According to RPBE//rev-vdW-DF2, CH3N(C)CH2* → CH3NC* + CH2* on Ir(111) (remark: the barrier may be too low, as DFT didn't follow the whole path) has a reaction barrier measured from the adsorbed reactant of 0.75 eV. According to DD-PBE0, F on O's site in amorphous In-Ga-Zn oxide (In:Ga:Zn = 4:2:3) (mean over sites) (remark: a learned potential made the glass; not checked against measurements) has a V_O filling energy per ½F2 (charge 0 vacant, +1 occupied, ε_F at the CBM, negative if energy is released) of -4.20 eV. According to HSE06, Y2Pt (space group Pnma) (r2SCAN structure, axes b < a < c) has a mean Fermi velocity v_F of 3.10 ×10⁵ m/s. At the HSE06 on r2SCAN geometries level, an In atom (with a share of the trapped electrons; neighbours O at 2.10, 2.24 and 2.34 Å; nearest metal Zn at 2.96 Å; 3.68 Å from the defect) at interstitial H (charge -1; as a hydroxyl; nearest metals Zn at 2.4 Å, Zn at 2.4 Å, In at 2.6 Å, In at 2.7 Å and In at 2.9 Å) in amorphous phase of In-Ga-Zn-O with 3:1:2 cation stoichiometry (remark: such values missed their lab check, which had only other elements; a learned potential made the glass; the structure isn't a minimum in HSE06; it may ionize in a larger cell; metals trap two of the electrons, and in HSE06 such forms are almost never as stable as charge +1; includes a lasting rearrangement of the glass) shows a quadrupole coupling constant C_Q of ¹¹⁵In of 319 MHz and a quadrupolar asymmetry parameter η_Q of 0.60.